First-principles data

film of hexagonal CdSe (10-10) on HgI2 (001) / r2SCAN+rVV10 / interface separation energy: 0.217 J/m2 / shortest nearest-neighbour distance across the interface: 3.68 angstrom / interface dipole: 0.122 eV